DFT results

an isolated pair of neutral Y and Bi atoms, lowest electronic state found, relative to the separate atoms / scalar-relativistic LDA (remark: not checked against measurements) / pair potential V(r) at r = 0.35 Å: 10872.2 eV / pair potential V(r) at r = 0.4 Å: 7491.5 eV / pair potential V(r) at r = 0.45 Å: 5252.2 eV / pair potential V(r) at r = 0.5 Å: 3765.0 eV / pair potential V(r) at r = 0.6 Å: 2080.3 eV / pair potential V(r) at r = 0.7 Å: 1226.3 eV
two-atom system of uncharged O and Co in free space, lowest electronic state found, relative to the separate atoms / scalar-relativistic r²SCAN (remark: not checked against measurements; r2SCAN's free Co atom has a configuration that isn't the lowest in CCSD(T)) / pair potential V(r) at r = 0.7 Å: 114.5 eV / pair potential V(r) at r = 0.8 Å: 64.24 eV / pair potential V(r) at r = 0.9 Å: 36.07 eV / pair potential V(r) at r = 1 Å: 18.97 eV / pair potential V(r) at r = 1.1 Å: 8.384 eV / pair potential V(r) at r = 1.2 Å: 2.043 eV
two-atom system of uncharged Mg and Bi in free space, lowest electronic state found, relative to the separate atoms / scalar-relativistic LDA (remark: not checked against measurements) / pair potential V(r) at r = 0.6 Å: 844.5 eV / pair potential V(r) at r = 0.7 Å: 509.7 eV / pair potential V(r) at r = 0.8 Å: 320.8 eV / pair potential V(r) at r = 0.9 Å: 202.8 eV
an isolated pair of neutral Cr and Os atoms, lowest electronic state found, relative to the separate atoms / scalar-relativistic PBE0 (remark: not checked against measurements) / pair potential V(r) at r = 0.3 Å: 10078.9 eV / pair potential V(r) at r = 0.35 Å: 6708.4 eV / pair potential V(r) at r = 0.4 Å: 4558.6 eV / pair potential V(r) at r = 0.45 Å: 3181.7 eV / pair potential V(r) at r = 0.5 Å: 2282.9 eV / pair potential V(r) at r = 0.6 Å: 1242.0 eV
two-atom system of uncharged B and V in free space, lowest electronic state found, relative to the separate atoms / scalar-relativistic CCSD(T) (remark: not checked against measurements) / pair potential V(r) at r = 0.8 Å: 54.53 eV / pair potential V(r) at r = 1 Å: 17.90 eV / pair potential V(r) at r = 1.1 Å: 10.13 eV / pair potential V(r) at r = 1.2 Å: 5.521 eV / pair potential V(r) at r = 1.3 Å: 2.565 eV / pair potential V(r) at r = 1.4 Å: 0.817 eV
neutral Hf atom interacting with a second neutral Hf atom in vacuum, lowest electronic state found, relative to the separate atoms / scalar-relativistic Hartree-Fock (remark: not checked against measurements; lacks spin-orbit coupling, which matters here) / pair potential V(r) at r = 1.8 Å: 7.427 eV / pair potential V(r) at r = 2 Å: 2.826 eV / pair potential V(r) at r = 2.2 Å: 1.245 eV
two-atom system of uncharged Xe and Re in free space, lowest electronic state found, relative to the separate atoms / scalar-relativistic ωB97M-V (remark: not checked against measurements; lacks spin-orbit coupling, which matters here) / pair potential V(r) at r = 3.25 Å: 0.200 eV / pair potential V(r) at r = 3.5 Å: 0.074 eV / pair potential V(r) at r = 3.75 Å: 0.011 eV
two-atom system of uncharged Be and Tc in free space, lowest electronic state found, relative to the separate atoms / scalar-relativistic CCSD(T) (remark: not checked against measurements) / pair potential V(r) at r = 1.4 Å: 4.481 eV / pair potential V(r) at r = 1.5 Å: 2.526 eV / pair potential V(r) at r = 1.6 Å: 1.235 eV / pair potential V(r) at r = 1.8 Å: 0.000 eV